PBE predicts that L12 CrCo3 [Pm-3m] has a net magnetization of 0.21 Bohr magnetons per atom.
r2SCAN gives Cl₃KSn [Cmc2₁] a net magnetization of 0.00 Bohr magnetons per atom.
PBE predicts that IrRh₃ [Pmma] has an atomic volume of 14.2 Å3/atom.
r2SCAN predicts that PdRhSi₂ [P2₁/c] has a density ρ of 7.74 g/cm³, an energy relative to competing phases of 6 meV atom⁻¹, a cohesive energy (E_coh) of 5.42 eV atom⁻¹ and a density of states at the Fermi energy of 0.21 per eV per atom.
r2SCAN predicts that the (110) surface of Ba₂O₆RhTa [P4/mmm] has an E_surf of 1.34 J/m^2.
r2SCAN+rVV10 predicts that AcBrS [Pbca] has a formation energy per atom of -2.49 eV atom⁻¹.
HSE06 predicts that AgISe₃ [Pmna] has a calculated Eg (direct) of 2.23 eV.
VASP (PBEsol) gives CdTe–50% ZnTe solid solution with 10^18.35 cm⁻³ As doping, grown at 950 °C (anion share 0.42) (remark: in holes, at the solubility limit) a log₁₀(doping limit/cm⁻³) of 19.95.
PBEsol predicts that He at an interstitial site in Ge₆Nb₅Ti₅ [P-6] has a single-atom helium binding energy in the host of -1.60 eV, a lattice volume expansion due to a single helium interstitial of 3.6 Å^3 and a change in the cell's net magnetic moment due to a single helium interstitial of 0.00 μ_B.
a learned potential, which relaxed it where DFT didn't predicts that Ag₂Cl₆KLa [Pm] has a MLIP-relaxed volume of 24.04 Å3/atom, a MLIP formation energy of the MLIP-relaxed structure of -1.785 eV atom⁻¹ and a MLIP E_hull (MLIP-relaxed structure) of 58 meV atom⁻¹.
r2SCAN+rVV10 predicts that CPa [P4/mmm] has a formation energy per atom of -0.19 eV atom⁻¹.
HSE (33% exact exchange) defect energies in mass action predicts that SnSe:Na ([Na] = 10^18 cm⁻³, growth temperature 340 °C, anion share 1) (remark: an upper limit) has a log10 of the compensating charge density in cm⁻³ of 12.
r2SCAN+rVV10 gives PbBrF [P4/nmm] a formation energy per atom of -1.88 eV atom⁻¹.
r2SCAN gives HfO2: polar orthorhombic HfO2 with 1 C, 1 Ti and 1 H added, and 1 Hf removed, in charge state +1, structure 538b18 a total energy change from the initial state of -2.51 eV.
r2SCAN gives the (001) surface of CCuY [P4₂/mmc] an E_surf of 1.82 J/m^2.
PBE gives Ba2Ce4Rh11 [R-3m] (no spin) an atomic volume of 20.7 Å3/atom.
r2SCAN+U predicts that CaNiO₃ [R-3] has a formation energy per atom of -1.73 eV atom⁻¹.
r2SCAN gives Al₆SmTh [P-6m2] (remark: 4f moments left out) a net magnetization of 0.00 Bohr magnetons per atom.
r2SCAN gives Sc2Ni2Cl [P63/mmc] a formation energy per atom of -0.81 eV atom⁻¹.
r2SCAN+rVV10 predicts that Si₅Yb₃ [P-62m] has an atomic volume of 19.3 Å3/atom.
PBE gives Al₂BaGe₂ [I4/mmm] a net magnetization of 0.00 Bohr magnetons per atom.
r2SCAN predicts that Au₂Cd₂Np [C2/m] has a formation energy per atom of -0.39 eV atom⁻¹.
PBE predicts that the H₂N–Si(O)–O–Si–H surface dimer under +0.5% strain has an E_strain + E_steric of 0.51 eV per dimer.
r2SCAN predicts that GaLa₂Ni [Amm2] has a net magnetization of 0.00 Bohr magnetons per atom.
r2SCAN predicts that the (0001) surface of CsNb2S4 [P-6m2] has an E_surf of 0.26 J/m^2.
r2SCAN gives CuNiZn [P4mm] a density ρ of 8.96 g/cm³, an energy relative to competing phases of 40 meV atom⁻¹, a cohesive energy (E_coh) of 3.47 eV atom⁻¹ and a density of states at the Fermi energy of 0.31 per eV per atom.
r2SCAN predicts that CdCs₂O₂ [I4/mmm] has an ion-clamped dielectric constant (r²SCAN) of 3.25.
PBE surface energies in the Wulff construction predicts that L1_2-Au₃Pd (Pd richness = 0.27) has a fraction of the surface made up of the dominant crystal faces of 83.5 %.
PBE gives Pt2B2N [I4/mmm] a density ρ of 9.73 g/cm³, an energy relative to competing phases of 362 meV atom⁻¹, a cohesive energy (E_coh) of 6.06 eV atom⁻¹ and a density of states at the Fermi energy of 0.23 per eV per atom.
HSE06 gives Cd3Zn2Cl10 [R-3m] a calculated bandgap of 3.69 eV.
optB86b-vdW gives the (001) surface of Cl₂HgO₂Pb₂ [C2/m] an E_surf of 0.25 J/m^2.
optB86b-vdW gives I₂Sc₂Si [R-3m] a net magnetization of 0.00 Bohr magnetons per atom.